According to GGA-PBEsol, Ti2InN MAX phase (uniaxial strain ∥ [1-100]: -2.4%, transverse dimensions constant) has a density of states within about 0.2 eV of the Fermi level of 0.500 states/eV per atom, an energy relative to the unstrained cell of 7.063 meV/atom and a uniaxial stress, positive in tension of -6.932 GPa. According to GGA-PBEsol, Ga2TeS (space group P4/mmm) has a density of states within about 0.2 eV of the Fermi level of 0.339 states/eV per atom and a mean Fermi velocity of 9.068 10⁵ m/s. According to r²SCAN, NpSb (neptunium antimonide) (space group P4/mmm) (remark: doubtful: it relaxed to a cell whose proportions differ from the given one's by over 8%) has a density of states within about 0.2 eV of the Fermi level of 0.835 states/eV per atom, a mean Fermi velocity of 3.355 10⁵ m/s, a spin polarisation near the Fermi level of 69.36 % and a largest spin moment on one atom of 4.027 μB. In the lab, NpSb (Fm-3m) shows an ordered moment of 2.5 μB (for Np, 4.2 K). At the rev-vdW-DF2 level, I (iodine) (space group I4/mmm) shows a density of states within about 0.2 eV of the Fermi level of 0.515 states/eV per atom. At the r²SCAN level, Ti2Cu6B (space group Fm-3m) shows a density of states within about 0.2 eV of the Fermi level of 1.070 states/eV per atom. At the TM level, MoWIr4Al2 (space group P4/mmm) shows a density of states within about 0.2 eV of the Fermi level of 0.289 states/eV per atom. According to LDA, ScCo3B2 (space group P6/mmm) (under +1.5% shear between [11-20] and [0001]) has a density of states within about 0.2 eV of the Fermi level of 0.505 states/eV per atom, an energy relative to the unstrained cell of 1.121 meV/atom and a shear stress of 2.478 GPa. At the r²SCAN level, Hf2AlN (space group R3m) (keeping the Hf2InN lattice) shows a density of states within about 0.2 eV of the Fermi level of 0.345 states/eV per atom and a mean Fermi velocity of 5.337 10⁵ m/s. At the LDA level, LuZrInAl (space group P4mm) (on the lattice of HfZrInAl) shows a density of states within about 0.2 eV of the Fermi level of 0.857 states/eV per atom and a mean Fermi velocity of 3.287 10⁵ m/s. According to LAK, ZrPdCuTl (space group F-43m) has a density of states within about 0.2 eV of the Fermi level of 0.348 states/eV per atom and a mean Fermi velocity of 5.205 10⁵ m/s. At the GGA-PBEsol level, HfPo (space group F-43m) shows a density of states within about 0.2 eV of the Fermi level of 1.918 states/eV per atom and an energy relative to the NiAs type structure of 923.6 meV/atom. According to GGA-PBEsol, SrPtGe3 (space group I4mm) (-4.5% (001) biaxial strain, out-of-plane dimension fixed) has a density of states within about 0.2 eV of the Fermi level of 0.273 states/eV per atom, an energy relative to the unstrained cell of 56.20 meV/atom and a mean in-plane stress, positive in tension of -10.97 GPa. At the mBEEF level, TiTaRuCo3 (space group R3m) shows a density of states within about 0.2 eV of the Fermi level of 1.272 states/eV per atom. According to r²SCAN, ThCuPO (space group P4/nmm) (-2% biaxial strain in the (110) plane) has a density of states within about 0.2 eV of the Fermi level of 0.035 states/eV per atom, an energy relative to the unstrained cell of 10.30 meV/atom and a mean in-plane stress, positive in tension of -5.219 GPa. At the HSEsol level, Ti4NiAg (space group P4/mmm) ((110) biaxial strain, ε = -2%) shows a density of states within about 0.2 eV of the Fermi level of 0.447 states/eV per atom, an energy relative to the unstrained cell of 7.668 meV/atom and a mean in-plane stress, positive in tension of -4.166 GPa. According to HSE, Ca6AlGaO2 (space group Fm-3m) has a density of states within about 0.2 eV of the Fermi level of 0.563 states/eV per atom. At the PBEsol+SOC level, Mn2Co4SiGe (space group P4/mmm) shows a density of states within about 0.2 eV of the Fermi level of 0.308 states/eV per atom, a largest spin moment on one atom of 3.061 μB and a largest orbital moment on one atom, in size of 0.028 μB. At the HSE level, CdSr2RhO5 (space group Immm) (remark: doubtful: the k-mesh, or the interpolation on it, may be too coarse) shows a density of states within about 0.2 eV of the Fermi level of 0.094 states/eV per atom. At the GGA-PBEsol level, Ta5Ru (space group Cmmm) (+1.5% shear strain between [010] and [100]) shows a density of states within about 0.2 eV of the Fermi level of 0.748 states/eV per atom, an energy relative to the unstrained cell of 0.834 meV/atom and a shear stress of 1.113 GPa. According to LDA, L12 TiCo3 has a density of states within about 0.2 eV of the Fermi level of 1.453 states/eV per atom, a mean Fermi velocity of 2.277 10⁵ m/s, a largest spin moment on one atom of 0.000 μB and a spin polarisation near the Fermi level of -71.05 %. According to LDA, NiAgIn2 (space group P2_1/m) (keeping the NiAgSn2 lattice) has a density of states within about 0.2 eV of the Fermi level of 0.524 states/eV per atom. At the HSEsol+SOC level, W2Ru5Ir (space group Amm2) shows a density of states within about 0.2 eV of the Fermi level of 0.595 states/eV per atom. At the PBEsol+U level, tetragonal rutile vanadium dioxide (under +0.75% shear between [110] and [001]) shows a density of states within about 0.2 eV of the Fermi level of 0.550 states/eV per atom, a spin polarisation near the Fermi level of 100 % and a largest spin moment on one atom of 1.173 μB. According to r2SCAN+D3(BJ)-ATM+SOC, Zr4PSe5 (space group C2/m) ((001) biaxial strain, ε = +2.4%) has a density of states within about 0.2 eV of the Fermi level of 0.369 states/eV per atom.